Simulation summary

[r²SCAN] W6Mn23 (space group Fm-3m), no spin: density = 11.63 g/cm³, cohesive energy = 3.78 eV/atom, states at Fermi level = 1.434 per eV per atom
[r²SCAN] CaCO3 (space group P2_12_12_1): density = 3.20 g/cm³, energy above competing phases = 259 meV/atom, cohesive energy = 5.82 eV/atom; vs experimental value: CaCO3 (R-3c): density 2.7102 g/cm³ (293 K, given as specific gravity), cohesive energy 2849.3 kJ/mol (298.15 K, enthalpy of atomisation at 298 K)
[r²SCAN] Ta2VNi6Ga3 (space group I4/mmm): density = 10.69 g/cm³, energy above competing phases = 37 meV/atom, cohesive energy = 5.09 eV/atom, states at Fermi level = 0.59 per eV per atom
[r2SCAN+rVV10] ZrW2N4 (space group P-31m): density = 10.79 g/cm³, cohesive energy = 7.08 eV/atom, states at Fermi level = 0.054 per eV per atom
[r2SCAN+U] HoCdMnScO6 (space group R3): density = 6.55 g/cm³, energy above competing phases = 84 meV/atom
[PBEsol] FeNi (space group Fd-3m): density = 8.80 g/cm³, energy above competing phases = 90 meV/atom, states at Fermi level = 1.18 per eV per atom; vs experimental value: FeNi (tetrataenite, P4/mmm): density 8.275 g/cm³ (calculated from cell)
[r²SCAN] Zr2W3B3 (space group P4/mbm): density = 11.94 g/cm³, energy above competing phases = 252 meV/atom, cohesive energy = 7.10 eV/atom, states at Fermi level = 0.44 per eV per atom
[r²SCAN] Nb4BiSe (space group P4mm): density = 8.64 g/cm³, cohesive energy = 5.41 eV/atom, states at Fermi level = 0.573 per eV per atom
[r2SCAN+rVV10] Mg2CrBi (space group I4/mmm): density = 5.81 g/cm³, energy above competing phases = 270 meV/atom, cohesive energy = 2.41 eV/atom, states at Fermi level = 0.35 per eV per atom
[r²SCAN] Fe4CoAl4Ge (space group P4/m): density = 6.32 g/cm³, cohesive energy = 4.34 eV/atom, states at Fermi level = 0.379 per eV per atom
[r²SCAN] LiCa2Mn2P3 (space group P6_3/mmc): density = 3.07 g/cm³, energy above competing phases = 78 meV/atom, cohesive energy = 3.79 eV/atom
[r2SCAN+rVV10] chalcopyrite CdSiAs2: density = 5.09 g/cm³, energy above competing phases = -49 meV/atom, cohesive energy = 3.26 eV/atom; vs experimental value: density 5.12 g/cm³ (chalcopyrite, 298 K, X-ray)
[r2SCAN+rVV10] Bi2CdS4 (space group C2/m): density = 6.40 g/cm³, energy above competing phases = -1 meV/atom, cohesive energy = 3.21 eV/atom
[r²SCAN] YMo2N3 (space group P-31m): density = 7.32 g/cm³, energy above competing phases = 35 meV/atom, cohesive energy = 5.98 eV/atom, states at Fermi level = 0.15 per eV per atom
[r2SCAN+rVV10] TiP3N6 (space group Pnnm): density = 3.44 g/cm³, energy above competing phases = 140 meV/atom, cohesive energy = 5.10 eV/atom
[r2SCAN+rVV10] Hf2PNSe (space group R-3m): density = 8.78 g/cm³, energy above competing phases = 77 meV/atom, cohesive energy = 6.46 eV/atom, states at Fermi level = 0.03 per eV per atom
[r²SCAN] La3Si3Sb (space group C2/m): density = 5.44 g/cm³, energy above competing phases = 36 meV/atom, cohesive energy = 5.00 eV/atom, states at Fermi level = 0.33 per eV per atom
[r²SCAN] Cu5Si3 (space group P2_1/m): density = 6.29 g/cm³, energy above competing phases = 48 meV/atom, cohesive energy = 4.20 eV/atom, states at Fermi level = 0.24 per eV per atom
[r2SCAN+rVV10] Co3Al2 (space group I4/mmm): density = 6.73 g/cm³, energy above competing phases = 59 meV/atom, cohesive energy = 4.86 eV/atom, states at Fermi level = 0.48 per eV per atom
[r²SCAN] columbite TiO2: density = 4.33 g/cm³, energy above competing phases = 8 meV/atom, cohesive energy = 6.76 eV/atom; vs experimental value: density 4.39 g/cm³ (srilankite); TiO2 (rutile, P42/mnm): cohesive energy 6.6 eV per atom
[r²SCAN] Nb5CuB3 (space group Cmcm): density = 7.98 g/cm³, energy above competing phases = 34 meV/atom, cohesive energy = 6.63 eV/atom, states at Fermi level = 0.34 per eV per atom
[r²SCAN] FeScO3 (space group Cm): density = 4.34 g/cm³, cohesive energy = 6.11 eV/atom
[r2SCAN+rVV10] Hg3Cd4Te6I2 (space group Cm): density = 6.45 g/cm³, energy above competing phases = 30 meV/atom, cohesive energy = 2.08 eV/atom
[r²SCAN] Co11Ni2Pd3 (space group Pm-3m): density = 9.46 g/cm³, energy above competing phases = 138 meV/atom, cohesive energy = 4.48 eV/atom, states at Fermi level = 0.77 per eV per atom